Simulation summary

GGA-PBEsol run on MnIrZn₄ (Immm) (remark: not the ground state; without LO-TO splitting) finished: highest phonon wavenumber at q = 0 (without LO–TO splitting) = 257 cm-1
GGA-PBEsol run on CsRbAgBi (Amm2) (remark: without LO-TO splitting) finished: highest phonon wavenumber at q = 0 (without LO–TO splitting) = 168 cm-1
GGA-PBEsol run on ZrCo5 (P6/mmm) (remark: without LO-TO splitting) finished: highest phonon wavenumber at q = 0 (without LO–TO splitting) = 343 cm-1
PET-OMat-S (machine-learned potential) run on Hf₃NiCo₂ (P3̄m1) (remark: without LO-TO splitting) finished: highest phonon wavenumber at q = 0 (without LO–TO splitting) = 167 cm-1
rVV10 run on C₄H₆N₆S₃ (C2/c) (remark: without LO-TO splitting) finished: highest phonon wavenumber at q = 0 (without LO–TO splitting) = 3431 cm-1
GGA-PBEsol run on ordered Mg₀.₂₅Cd₀.₂₅Zn₀.₅O (Pm), -1% biaxial strain in the (010) plane (remark: without LO-TO splitting) finished: highest phonon wavenumber at q = 0 (without LO–TO splitting) = 592 cm-1
PET-MAD-S 1.6+D3(BJ) (machine-learned potential) run on ordered Ga₀.₇₅Al₀.₂₅Se₀.₆₂₅S₀.₃₇₅ (P3m1) (remark: without LO-TO splitting) finished: highest phonon wavenumber at q = 0 (without LO–TO splitting) = 422 cm-1
PET-OMat-S (machine-learned potential) run on ordered Zn₀.₅Hg₀.₅Se (P4̄m2) (remark: without LO-TO splitting) finished: highest phonon wavenumber at q = 0 (without LO–TO splitting) = 199 cm-1
GGA-PBEsol run on YNiAg (Pmma) (remark: without LO-TO splitting) finished: highest phonon wavenumber at q = 0 (without LO–TO splitting) = 237 cm-1
GFN1-xTB (tight binding) run on ordered InP₀.₅As₀.₅ (P4̄m2) (remark: without LO-TO splitting) finished: highest phonon wavenumber at q = 0 (without LO–TO splitting) = 337 cm-1
GGA-PBEsol run on SbAsSe (P4/nmm) (remark: without LO-TO splitting) finished: highest phonon wavenumber at q = 0 (without LO–TO splitting) = 134 cm-1
MACE-MPA-0 (machine-learned potential) run on YHfNO₂ (I2₁2₁2₁) (remark: without LO-TO splitting) finished: highest phonon wavenumber at q = 0 (without LO–TO splitting) = 810 cm-1